First-principles data

Sn3STe5 [P3m1] by vdW-DF -> formation energy -0.13 eV/atom
Ge3Se4O2 [P1] by r2SCAN meta-GGA -> formation energy -0.65 eV/atom
trigonal Cd6Hg2Se5Te3 [P3m1] by PET-OMat-S+D3(BJ) (machine-learned potential) -> formation energy -0.37 eV/atom
tetragonal I4OW [I4/m] by rVV10 -> formation energy -0.99 eV/atom
orthorhombic BrCl5Sr3 [Amm2] by MS2 (remark: doubtful: it includes the strain energy of another functional's geometry) -> formation energy -2.57 eV/atom
hexagonal hafnium ruthenium aluminum carbide (Hf4RuAlC2) [P-6m2] by vdW-DF3-opt2 -> formation energy -0.68 eV/atom
tetragonal lanthanum copper zinc germanide (LaCuZnGe2) [I-4m2] by DFT (PBEsol) -> formation energy -0.55 eV/atom
tetragonal NiCu2Al intermetallic [P4/mmm] by DFT-LDA -> formation energy -0.31 eV/atom
monoclinic tantalum titanium carbide (TaTiC) [Cm] by SCAN+rVV10 -> formation energy -0.64 eV/atom
tetragonal Hf4PdGa intermetallic [I422] by AM05 -> formation energy -0.44 eV/atom
orthorhombic Al2CuGaIr2Ti3 [Amm2] by GAM -> formation energy -0.57 eV/atom
monoclinic In3Na3S4Se2 [C2/m] by DFT (PBEsol) -> formation energy -0.86 eV/atom